Computed values

Task: estimate the DFT-r2SCAN result for TaSiAs in #129.
Answer: states at Fermi level with spin-orbit coupling 0.23 per eV per atom

Task: estimate the DFT-r2SCAN result for Pt5InP in #123.
Answer: states at Fermi level with spin-orbit coupling 0.18 per eV per atom